DFT results

We ran DFT (LDA) on Mg-substituted Pbca ZrO₂ (antipolar orthorhombic), Mg/(all cations) = 3.12%, compensating O vacancy site fraction = 1.56% (in-plane cell vectors of the polar phase's (111) plane scaled by +3% biaxial strain, own orientation of lowest energy, one special quasi-random Zr₃₁MgO₆₃ cell) (remark: not checked against measurements; the polar phase is strongly distorted) and found that its energy above the polar Pca2_1 film is 11.5 meV per formula unit.